Calculated properties

type-II clathrate Ge [Fd-3m], holes by HSE06 → Seebeck coefficient at 900 K (doping 1e+18 per cm³) 745 μV/K, Seebeck coefficient at 900 K (doping 1e+19 per cm³) 550 μV/K, Seebeck coefficient at 900 K (doping 1e+20 per cm³) 354 μV/K, Seebeck coefficient at 900 K (doping 1e+21 per cm³) 173 μV/K